When ZrHf2CN2 (P3m1) is calculated with PET-OMat-S (machine-learned potential), the elastic stiffness constant C44 is 164.5 GPa, the νH is 0.230, the longitudinal wave speed cL in a polycrystal is 6.238 km s⁻¹, the vt (polycrystal) is 3.692 km s⁻¹ and the Debye temperature (elastic) is 529.5 K. We ran HSE06@PBE on SnGaSrH (P3m1) (on the lattice of BaGaSnH) and found that its computed band-gap energy is 0.81 eV. We ran rigid-ion Morse (force field) on Zn2CaO3 (I4/mmm) and found that its lowest optical phonon frequency at Γ (imaginary shown as negative) is -100.3 cm-1. We ran RPBE on SnGeSSe (R3m) (+3% biaxial strain in the (0001) plane, other dimensions held) and found that its elastic strain energy is 13.96 meV per atom and its average in-plane stress (tensile positive) is 2.536 GPa. We ran GGA-PBEsol on ZrSnS4 (I-4) and found that its low-frequency dielectric constant is 10.4. When γ-AlTi (P4/mmm) (+3% biaxial strain in the (001) plane, other dimensions held) is calculated with revPBE, the lowest optical phonon frequency at Γ (imaginary shown as negative) is 241.4 cm-1. We ran DFT-LDA on CdLiN (F-43m) (on the lattice of LiZnN) and found that its computed band-gap energy is 0.00 eV. When α-quartz SiO2 (P3121) is calculated with DFT-LDA, the computed band-gap energy is 5.62 eV. As measured, it has a band gap of 9.0 eV (quartz, approximate).